KLiCdO2 (space group C2/m) was studied in r²SCAN, where its formation energy equals -1.50 eV per atom.

InGa$_{2}$AsSb$_{2}$ (space group Imm2, #44) (+4.5% uniaxial strain along [001], other dimensions held) was studied in HSE06, where its calculated band gap equals 0.00 eV.

Within GGA-PBEsol, Sn$_{2}$SrCs$_{2}$Se$_{3}$S (space group Cm, #8) is found to have a bulk modulus of 23 GPa.

RuMoVTa (space group P4mm, #99) (+1% biaxial strain in the (100) plane) was studied in r2SCAN-L, where its volume equals 15.4 Å³ per atom.